Simulation summary

| Compound | System | Method | Remark | Result |
|---|---|---|---|---|
| amorphous SiO₂ surface bearing 4.1 OH per square nanometer | etch step (*O)SiF3 + CHF3(g) → *OCHF2 + SiF4(g) (CHF3 breaking the last Si-O back bond; once the site has reacted with 2 HF), initial coordination shell of the reacting Si: 3 F at 1.56, 1.57 and 1.57 Å plus 1 O at 1.60 Å, scissile bond 1.60 Å, supercell area 1.45 nm² | transition-state theory on HSE06-D3(BJ)//r2SCAN+rVV10 | r2SCAN+rVV10 missed its lab check on barriers; one patch of a glass that a learned potential made; one site of one small amorphous model; the saddle may be that of another motion; the surface is metastable, as it has a lower form | common logarithm of the rate in s⁻¹ per empty site for crossing the barrier from the gas at 1 Torr and 25 °C -32.2; common logarithm of the rate in s⁻¹ per empty site for crossing the barrier from the gas at 1 Torr and 250 °C -17.7; common logarithm of the rate in s⁻¹ per empty site for crossing the barrier from the gas at 1 Torr and 600 °C -9.7; base-10 logarithm of the first-order rate constant in s⁻¹ for reaction of the adsorbed reactant at 25 °C -24.4; base-10 logarithm of the first-order rate constant in s⁻¹ for reaction of the adsorbed reactant at 250 °C -8.6 |
| H₃PO₄-mediated Si–O bond breaking with H₃O⁺ participation in the oxidized-SiGe model compound Si(OH)₃-OGe(OH)₃ in water | 3 more waters included explicitly, 1 mol dm⁻³ etchant with its components already associated, proceeds associatively | LC-ωPBE-D3(BJ)/SMD//B3LYP-D4 | this method missed its lab check | complexation free energy at 25 °C (reactant complex minus separated reactants) 19.9 kJ/mol; ΔG(INT1, adduct) at 25 °C relative to separated reactants 46.0 kJ/mol; relative free energy of the second transition structure (H transfer) at 25 °C, with the sum of the isolated reactants set to zero 55.4 kJ/mol; second-intermediate free energy referenced to the free reactants (adduct, 25 °C) 55.4 kJ/mol; Gibbs free energy of the product complex relative to the separated reactants at 25 °C 25.1 kJ/mol |
| aqueous cleavage of the Si-O bond of Si(OH)3-OGe(OH)3 (a cluster model of SiGe's oxide) by F⁻ with NH4⁺ | 3 more waters included explicitly, 1 mol dm⁻³ etchant with its components already associated, proceeds associatively | PBE0-D3(BJ)/SMD//B3LYP-D4 | this method missed its lab check; the change with temperature is unreliable | log10 k (Eyring, per bond, k in s⁻¹, 80 °C, 1 M preassociated etchant) 5.1 |
| antipolar orthorhombic (Pbca) Hf0.5Zr0.5O2 with N on 1.56% of the anion sites and F on 1.56% of the anion sites | stress-free, Hf₁₆Zr₁₆O₆₂NF SQS supercell, one configuration | r2SCAN+rVV10 | - | effective CN of F 3.0; mean bond length at F sites 2.251 Å; effective CN of N 4.0; mean bond length at N sites 2.112 Å |